tetragonal BiFeZr2Te2 in No. 115, -1.5% equibiaxial strain in (001) / DFT-PBEsol / strain along the (001) plane normal 1.421 %
tetragonal tungstia in No. 113, +2.4% equibiaxial strain in (001) / DFT (r2SCAN) / strain along the (001) plane normal -3.471 %
super-tetragonal bismuth iron oxide, +2% equibiaxial strain in (001) / rev-vdW-DF2 / strain along the (001) plane normal -2.782 %
tetragonal ordered Ge0.25Si0.75 in No. 115, -1.5% equibiaxial strain in (001) / DFT-PBEsol / strain along the (001) plane normal 1.186 %
Ruddlesden–Popper Ti2Sr3O7, -1% equibiaxial strain in (001) / DFT-PBE / strain along the (001) plane normal 0.714 %
tetragonal GaScP2O8 in No. 81, -2% equibiaxial strain in (001) / DFT-PBEsol / strain along the (001) plane normal 1.252 %
tetragonal LuCaBaAsO6 in No. 131, -1% equibiaxial strain in (001) / DFT-PBE / strain along the (001) plane normal 0.600 %
tetragonal SnCuO2 in No. 99, +3% equibiaxial strain in (001) / rev-vdW-DF2 / strain along the (001) plane normal -6.913 %
tetragonal HfTiCN in No. 123, +0.5% equibiaxial strain in (001) / DFT-PBE / strain along the (001) plane normal -0.211 %
W5Mo2 in I4/mmm, -1.2% biaxial strain in the (001) plane / DFT-PBE / strain along the (001) plane normal 0.950 %
tetragonal ordered CdTe0.5Se0.5 in No. 115, -1.5% equibiaxial strain in (001) / DFT-PBE / strain along the (001) plane normal 1.990 %
tetragonal YSiGeNbS8 in No. 119, -3% equibiaxial strain in (001) / DFT (LDA) / strain along the (001) plane normal 1.672 %
tetragonal SnPbBa2O6 in No. 123, -1.5% equibiaxial strain in (001) / DFT-PBE / strain along the (001) plane normal 0.818 %
tetragonal SnHf2SiO8 in No. 119, +3% equibiaxial strain in (001) / DFT (LDA) / strain along the (001) plane normal -1.776 %
tetragonal Ni2EuAs2 in No. 139, +1.6% equibiaxial strain in (001) / DFT-PBE / strain along the (001) plane normal -1.605 %
infinite-layer CuCaO2, +2.4% equibiaxial strain in (001) / DFT (LDA) / strain along the (001) plane normal -0.873 %
GaAl4P5 in I-4m2, -1% biaxial strain in the (001) plane / DFT-PBE / strain along the (001) plane normal 0.945 %
tetragonal lead zirconate titanate 50/50 in No. 99, +1.6% equibiaxial strain in (001) / DFT-PBEsol (remark: doubtful) / strain along the (001) plane normal -2.246 %
tetragonal vanadium difluoride in No. 136, +0.5% equibiaxial strain in (001) / DFT-PBEsol / strain along the (001) plane normal -0.434 %
tetragonal Ba4RbSb3O in No. 140, -1% equibiaxial strain in (001) / DFT-PBE / strain along the (001) plane normal 0.613 %
tetragonal aurous iodide in No. 138, +4.5% equibiaxial strain in (001) / PBE+D3(BJ) / strain along the (001) plane normal -4.833 %
tetragonal Cd2Y2KCsN4 in No. 121, +1.6% equibiaxial strain in (001) / DFT-PBEsol / strain along the (001) plane normal -0.590 %
tetragonal plumbous bromide in No. 136, +1% equibiaxial strain in (001) / DFT-PBEsol / strain along the (001) plane normal -1.273 %
tetragonal ordered Hf0.25Zr0.75O2 in No. 115, -1.5% equibiaxial strain in (001) / DFT-PBE / strain along the (001) plane normal 0.702 %
tetragonal Pd2BaPSb in No. 99, -1% equibiaxial strain in (001) / DFT-PBE / strain along the (001) plane normal 1.125 %
tetragonal manganous sulfide in No. 119, -2.25% equibiaxial strain in (001) / DFT-PBE / strain along the (001) plane normal 3.066 %
tetragonal Ru4Nb3Ti in No. 123, -1.2% equibiaxial strain in (001) / DFT-PBE / strain along the (001) plane normal 1.651 %
tetragonal ZrSi4GeN8 in No. 82, -1.6% equibiaxial strain in (001) / DFT (r2SCAN) / strain along the (001) plane normal 2.636 %
chalcopyrite ZnGeP2 in I-42d, -1% biaxial strain in the (001) plane / DFT (r2SCAN) / strain along the (001) plane normal 0.899 %
tetragonal ordered W0.75Mo0.25O3 in No. 107, +2.4% equibiaxial strain in (001) / DFT-PBEsol / strain along the (001) plane normal -1.734 %
tetragonal Ni2Fe3 in No. 123, -2.4% equibiaxial strain in (001) / DFT-PBE / strain along the (001) plane normal 2.286 %
tetragonal Cu2CaO4 in No. 88, -1.5% equibiaxial strain in (001) / DFT (r2SCAN) / strain along the (001) plane normal 0.776 %